Computed values

Task: estimate the OFR2 result for PdPtTe₄ (P3̄m1).
Answer: formation energy from the elements -0.39 eV/atom

Q: What does r²SCAN+SOC give for AgHg₂InSSe₃ (Cm)?
A: The formation energy from the elements is -0.41 eV/atom.

Task: estimate the WC result for AuNa₃Se₂ (R3̄c) (remark: doubtful: it includes the strain energy of another functional's geometry).
Answer: formation energy from the elements -0.85 eV/atom

Q: What does rVV10 give for NbW3S2Se6 (P3m1)?
A: The formation energy from the elements is -0.63 eV/atom.

Q: What does HSE06 give for Au₉NiPt₂ (C2/m)?
A: The formation energy from the elements is 0.05 eV/atom.

Q: What does LDA give for Ge7S5Se2 (R-3m) (remark: doubtful: it includes the strain energy of another functional's geometry)?
A: The formation energy from the elements is -0.31 eV/atom.

Task: estimate the PBEsol result for BaGeSnZn₂ (I4mm).
Answer: formation energy from the elements -0.41 eV/atom

Task: estimate the PBEsol result for CFe₂Ga (C2/m) (remark: not the ground state; doubtful: it relaxed to a cell whose proportions differ from the given one's by over 8%).
Answer: formation energy from the elements -0.10 eV/atom

Task: estimate the PBEsol result for Co₃InMg₂ (Cmmm).
Answer: formation energy from the elements 0.18 eV/atom

Q: What does HSE06 give for Heusler AlCu₂Ti?
A: The formation energy from the elements is -0.30 eV/atom.

Task: estimate the r²SCAN+rVV10 result for Ga₂LaMn₂ (I4/mmm) (remark: not the ground state).
Answer: formation energy from the elements -0.45 eV/atom

Q: What does HSE06 give for As₃CuO₈ (C2/m) (remark: doubtful: it relaxed to a cell whose proportions differ from the given one's by over 8%)?
A: The formation energy from the elements is -1.04 eV/atom.

Q: What does r²SCAN+rVV10 give for Ba₃O₅Zn₂ (Immm)?
A: The formation energy from the elements is -2.28 eV/atom.

Task: estimate the HSE06 result for CMoNTi (P31m) (remark: doubtful: it includes the strain energy of another functional's geometry).
Answer: formation energy from the elements -0.51 eV/atom

Task: estimate the r2SCAN result for Au₅Pd (Cmmm).
Answer: formation energy from the elements -0.07 eV/atom

Task: estimate the LDA result for AlSiTe (R3̄m).
Answer: formation energy from the elements -0.23 eV/atom

Q: What does MACE-MPA-0 (machine-learned potential) give for Sc2IrAg (P4/mmm)?
A: The formation energy from the elements is -0.63 eV/atom.

Task: estimate the HSE06 result for MgYCu2Si2 (P-3m1) (remark: doubtful: it includes the strain energy of another functional's geometry).
Answer: formation energy from the elements -0.48 eV/atom

Task: estimate the r2SCAN result for CaCu₂Se₄Si (I4̄2m).
Answer: formation energy from the elements -0.80 eV/atom

Task: estimate the rSCAN result for CTe2 (Pa-3) (remark: doubtful: it includes the strain energy of another functional's geometry).
Answer: formation energy from the elements 1.09 eV/atom

Q: What does LDA give for HfGe2TiO8 (Cmm2)?
A: The formation energy from the elements is -2.75 eV/atom.

Q: What does r2SCAN give for Al₃As₆GaIn₂ (C222)?
A: The formation energy from the elements is -0.51 eV/atom.

Task: estimate the SevenNet-0 (machine-learned potential) result for MgPd₂ScY (I4̄m2).
Answer: formation energy from the elements -0.70 eV/atom

Q: What does vdW-DF2 give for Si₄TaTiV₂ (Pmm2)?
A: The formation energy from the elements is -0.05 eV/atom.